When the (110) surface of ScZrRuFe (F-43m) (4.5 Å film) is calculated with PBEsol, the E_vac − E_F is 3.7 eV.
We ran PBEsol on a film with its surfaces parallel to the (101) planes of Fe₆Co₂N (roughly 8 angstroms thick, using the ordered phase's crystallographic axes, outermost cobalt atoms replaced by manganese) and found that its total magnetic moment per atom is 2.1 Bohr magnetons per atom.
When the point defect Ti_Zr in ZrTa₃C₄ (Pmmm, #47) (substituted fraction x = 1/4) is calculated with mBEEF, the DOS near E_F (about ±0.4 eV) is 0.314 states/eV per atom.
We ran r2SCAN on a (100)-oriented surface of Sb₆S₂Te₇ (C2/m, #12) (8.3 Å thick layer) and found that its specific surface energy is 0.2 J m⁻².